crystal; method; remark; reaction energy (each species adsorbed separately) [eV]
surface step Si2H6* + I* → SiH3SiH2* + HI* on the (111) face of molybdenum; optB88-vdW//rev-vdW-DF2; not checked against measurements; 1.03